Calculations on Si(CH3)2(OC(CH3)(CHC(CH3)(O))) adsorbed on Cu(111) with rev-vdW-DF2 yield a shortest bond from adsorbate O to surface Cu of 2.06 Å, a shortest bond from adsorbate Si to surface Cu of 2.38 Å, a longest C-C bond length within the adsorbate of 1.50 Å, a longest C-O bond length within the adsorbate of 1.32 Å, a O-Si bond length within the adsorbate of 1.75 Å and a longest Si-C bond length within the adsorbate of 1.90 Å.